Calculated properties

formula & space group & case & experiment & theory & remark & surface energy [J/m²] \\
\hline
TiV(001) & P4/nmm & 6.4 Å thick film & - & MACE-MPA-0 (machine-learned potential) & - & 1.46 \\
Ti2NbRh3(110) & P4/mmm & 4.1 Å thick film & - & DFT-PBEsol & - & 2.27 \\
La5IrGa2 & Pbam & (010) surface, 18.1 Å film & - & r2SCAN+SOC & doubtful: it includes the strain energy of another functional's geometry & 0.84 \\
lisiguangite (CuPtBiS3) & - & (001) face, 6.2 Å thick film & - & DFT-HSE06 & - & 0.25 \\
MnFeSn4(100) & I422 & 6.5 Å thick film & - & DFT-r2SCAN & doubtful: it includes the strain energy of another functional's geometry & 0.86 \\
La3Co(001) & Pnma & 16.2 Å thick film & - & DFT-HSE06 & doubtful: it includes the strain energy of another functional's geometry & 0.86 \\
Cs2BeO2(010) & C2/m & 11.7 Å thick film & - & SG4 & doubtful: it includes the strain energy of another functional's geometry & 0.12 \\
KBaSb & F-43m & (110) surface, 8.6 Å film & - & DFT-PBEsol & - & 0.37 \\
SrCaAg2As2(11-20) & P-3m1 & 6.7 Å thick film & - & PET-OMAD-S (machine-learned potential) & - & 0.89 \\
CoPdAu2Sn4(010) & C2/m & 8.3 Å thick film & - & MACE-MPA-0 (machine-learned potential) & - & 0.79 \\
FeCo3Ni3(11-20) & R3m & 3.7 Å thick film & - & optPBE-vdW & doubtful: it includes the strain energy of another functional's geometry & 2.39 \\
Zr3Co2Cu(110) & P4/mmm & 6.7 Å thick film & - & MACE-MPA-0 (machine-learned potential) & - & 1.48 \\
GaAlP2(100) & C2/m & 6.4 Å thick film & - & DFT (LDA) & doubtful: it includes the strain energy of another functional's geometry & 0.97 \\
Nb2PdSi2 & P4/mbm & (100) surface, 19.1 Å film & - & DFT-r2SCAN & - & 2.48 \\
In3Se(10-10) & R-3m & 6.8 Å thick film & - & DFT (LDA) & doubtful: it includes the strain energy of another functional's geometry & 0.43 \\
A15 tungsten(311) & - & 5.1 Å thick film & W (Im-3m): mean surface energy = 2.8 J/m² (crystal-vapor) & DFT-PBEsol & - & 3.85 \\